First-principles data

formula	space group	method	result
RuV3Ta2	R-3m	DFT (r2SCAN)	average atomic basin volume of tantalum from Bader analysis 16.8 Å3; average atomic basin volume of vanadium from Bader analysis 12.0 Å3; average atomic basin volume of ruthenium from Bader analysis 20.4 Å3
GaYBa	P4/nmm	DFT (r2SCAN)	average atomic basin volume of barium from Bader analysis 34.7 Å3; average atomic basin volume of yttrium from Bader analysis 20.5 Å3; average atomic basin volume of gallium from Bader analysis 49.0 Å3
Y2PtAu	P21/m	DFT (r2SCAN)	average atomic basin volume of yttrium from Bader analysis 15.6 Å3; average atomic basin volume of platinum from Bader analysis 30.8 Å3; average atomic basin volume of gold from Bader analysis 29.9 Å3
Ba3Ge5	Cmcm	DFT (r2SCAN)	average atomic basin volume of barium from Bader analysis 28.9 Å3; average atomic basin volume of germanium from Bader analysis 29.4 Å3